Calculated properties

| Compound | Symmetry | Case | Method | Result | measured |
|---|---|---|---|---|---|
| Cs2NaLi2Br5 (cesium sodium lithium bromide) | P1 | +3% [100] uniaxial strain | PBEsol+D3(BJ) | calculated lowest direct bandgap 4.096 eV | - |
| In3Ga4AlAs8 | Pm | - | HSE | calculated lowest direct bandgap 0.699 eV; median energy of optical transitions 4.442 eV | - |
| A-type yttrium oxide | P-3m1 | - | r²SCAN | calculated lowest direct bandgap 5.200 eV | Y2O3 (Ia-3): band gap = 5.7 eV |
| PCl5 (phosphorus pentachloride) | P4/nmm | - | DFT-LDA | calculated lowest direct bandgap 1.027 eV | - |
| Mg2Hg2ZnTe5 | I-4m2 | +2% biaxial strain in the (001) plane, other dimensions held | HSE | calculated lowest direct bandgap 1.178 eV | - |
| CaB4O7 (calcium tetraborate) | Cmcm | +2.4% biaxial strain parallel to (001) | HSE | calculated lowest direct bandgap 8.695 eV | - |
| C9H5N | P-1 | at 1 GPa | HSE06+D3(BJ) | calculated lowest direct bandgap 3.817 eV | - |
| Al3N2P | Cmc21 | - | HSE12s | calculated lowest direct bandgap 3.529 eV | - |